Formula & Functional & Remark & Gibbs free energy change on adsorption (harmonic) at 200 °C and 10 Pa [eV] & Gibbs free energy change on adsorption (harmonic) at 300 °C and 10 Pa [eV] & Gibbs free energy change on adsorption (harmonic) at 400 °C and 10 Pa [eV] \\
\hline
RuCl2(CO)3 adsorbed on Al/Ru-terminated RuAl(110) & rev-vdW-DF2 & this method missed its lab check on binding energies & -3.40 & -3.08 & -2.77 \\
atomic Br adsorbed on Al-terminated D023-ZrAl3(110) & r²SCAN+rVV10//rev-vdW-DF2 & the same calculation in rev-vdW-DF2 missed its lab check on binding energies & -2.73 & -2.53 & -2.32 \\
SiBrI3 adsorbed on Si-terminated Mo5Si3(110) & optB88-vdW//rev-vdW-DF2 & the same calculation in rev-vdW-DF2 missed its lab check on binding energies & -1.15 & -0.87 & -0.60 \\
NO surface species on C54-TiSi₂(131) with Si and Ti in the outermost layer (axis lengths a < b < c) & optB88-vdW//rev-vdW-DF2 & the same calculation in rev-vdW-DF2 missed its lab check on binding energies & -2.50 & -2.24 & -1.98 \\